Computed values

Calculations on tetragonal ordered Mg$_{0.5}$Cd$_{0.5}$Se [#115] (biaxially strained by -0.75% in the (100) plane) with PET-OMat-S (machine-learned potential) yield a strain energy of 0.724 meV per atom and an avg. in-plane stress (+ = tension) of -0.542 GPa.
With SevenNet-l3i5+D3(BJ) (machine-learned potential), we obtain for chalcopyrite As$_{2}$MgSi (biaxially strained by +3% in the (001) plane) a strain energy of 6.856 meV per atom and an avg. in-plane stress (+ = tension) of 1.592 GPa.
Calculations on hexagonal Ag$_{3}$CuTi$_{2}$ [#187] (biaxially strained by -0.75% in the (11$\bar{2}$0) plane) with EAM (force field) yield a strain energy of 1.077 meV per atom and an avg. in-plane stress (+ = tension) of -1.385 GPa.
With GFN1-xTB (tight binding), we obtain for orthorhombic Al$_{4}$NP$_{3}$ [#38] (+1.5% (001) biaxial strain, out-of-plane dimension fixed) a strain energy of 4.319 meV per atom and an avg. in-plane stress (+ = tension) of 2.294 GPa.